{"compound": "La in place of Hf paired with a vacancy of O at the 180° domain wall on (100) in polar orthorhombic (Pca21) HfO2", "system": "with the tetragonal pattern reversed and the polar layers in register, charge +1, defect at (0, 0, 0) and (-0.25, -0.25, 0.25) of the non-polar parent's cell, 3-fold O site, one defect per 51 Å² of wall", "method": "r2SCAN+rVV10", "shortest bond length of La at its most favourable position at the domain wall [angstrom]": 2.24, "La Bader charge at the energetically favored wall site [e]": 2.12, "shortest bond length of La in the energetically favored domain [angstrom]": 2.26, "La Bader charge in the more stable domain [e]": 2.11}